formula & system & method & remark & calculated band gap (counting any defect levels) [eV] \\
\hline
Ce-doped tetragonal Hf$_{0.5}$Zr$_{0.5}$O$_{2}$ (P42/nmc) with 6.25% of the cation sites substituted & -3% biaxial strain relative to the polar phase's (001) plane, lowest-energy orientation for this phase, one Hf$_{15}$Zr$_{15}$Ce$_{2}$O$_{64}$ SQS cell & r2SCAN+rVV10 & not checked against measurements & 2.77 \\